Calculations on Cs<sub>4</sub>AuSb (space group I4<sub>1</sub>/amd) with PBE yield a calculated least direct gap of 0.53 eV.
Calculations on YTe<sub>2</sub> (space group P4/nmm) with r²SCAN yield a shear modulus of 26 GPa and a Young's modulus of 69 GPa.